Computed values

r2SCAN+SOC gives holes in the valence band of YAlWO6 in P-31c a Seebeck coefficient at 300 K (doping 1e+18 per cm³) of 747 μV/K, a Seebeck coefficient at 300 K (doping 1e+19 per cm³) of 549 μV/K, a Seebeck coefficient at 300 K (doping 1e+20 per cm³) of 351 μV/K and a Seebeck coefficient at 300 K (doping 1e+21 per cm³) of 158 μV/K.

HSE06+SOC predicts that holes in La2NCl3 in Ibam has a Seebeck coefficient at 300 K (doping 1e+18 per cm³) of 614 μV/K, a Seebeck coefficient at 300 K (doping 1e+19 per cm³) of 419 μV/K, a Seebeck coefficient at 300 K (doping 1e+20 per cm³) of 241 μV/K and a Seebeck coefficient at 300 K (doping 1e+21 per cm³) of 118 μV/K.